Computed values

hybrid DFT (HSE06) run on trigonal WAlN₂ (P3m1) finished: E_f = -0.6 eV atom⁻¹